formula & symmetry & method & remark & energy of mixing from ThOSe and ThOS in the P4/nmm structure [meV/atom] \\
\hline
Th$_{2}$O$_{2}$SeS & P4mm & r²SCAN+D3(BJ) & doubtful: it includes the strain energy of another functional's geometry & 10.39 \\